With rVV10, we obtain for Sn3Pt2S10 (space group C2/m) a directionally averaged hole effective mass (harmonic mean) of 0.655 m_e, a Hill shear modulus of 21.76 GPa, a polycrystalline Young's modulus (Hill) of 55.01 GPa and a Poisson's ratio (Hill) of 0.264.

Calculations on HfZrSi4C6 (space group Cm) with GLLB-SC yield a directionally averaged hole effective mass (harmonic mean) of 0.936 m_e.

With PBEsol, we obtain for CaLi4AsP (space group P2/m) a directionally averaged hole effective mass (harmonic mean) of 0.357 m_e and an E_mix (ref. CaLi4P2 and CaLi4As2, both R-3m) of 2.453 meV atom⁻¹.

Calculations on Ag2CdSnTeS2Se (space group Cm) with TASK (remark: doubtful) yield a directionally averaged hole effective mass (harmonic mean) of 0.366 m_e.

With HSE06, we obtain for MnAuO3 (space group P2_1/m) (remark: not the ground state) a directionally averaged hole effective mass (harmonic mean) of 2.421 m_e and a highest spin moment of any atom of 3.466 Bohr magnetons.

With LDA, we obtain for YSi2TaO8 (space group I-4m2) a directionally averaged hole effective mass (harmonic mean) of 2.383 m_e.

With HSE06+D3, we obtain for BSeS (space group P-1) a directionally averaged hole effective mass (harmonic mean) of 0.894 m_e.

Calculations on half-Heusler ZrNiGe (space group F-43m) with r2SCAN-L yield a directionally averaged hole effective mass (harmonic mean) of 0.568 m_e.

With r2SCAN+D3(BJ), we obtain for a sheet of ZrS2 (space group R-3m) (4 layers) a directionally averaged hole effective mass (harmonic mean) of 1.380 m_e.

With LDA, we obtain for Mg2SeIBr (space group C2/m) (remark: doubtful) a directionally averaged hole effective mass (harmonic mean) of 0.528 m_e.

With r2SCAN, we obtain for Sr4P2ClBr (space group P2/m) (remark: doubtful) a directionally averaged hole effective mass (harmonic mean) of 0.971 m_e.

Calculations on SnGe4S3Te2 (space group R3m) with PBEsol (remark: doubtful: the gap is so narrow that the bands may be inverted) yield a directionally averaged hole effective mass (harmonic mean) of 0.198 m_e.